{"formula": "monoclinic Be2 Cd1 Se4 Zn1", "sg": "Pc", "xc": "hybrid DFT (HSE06)", "calculated direct gap Eg,dir [eV]": 3.187}
{"formula": "tetragonal Cs2 H5 K1 O1 Zr1", "sg": "I4mm", "xc": "hybrid DFT (HSE06)", "remark": "without LO-TO splitting", "top zone-centre optical mode [cm-1]": 1453}
{"formula": "In2Ga2AlAs5", "sg": "R3m", "xc": "DFT (r2SCAN)", "lowest zone-center optical phonon frequency (negative if imaginary) [cm-1]": 36.17}
{"formula": "PdAl2", "sg": "P-62m", "xc": "PET-OMAD-S (machine-learned potential)", "compression modulus [GPa]": 127}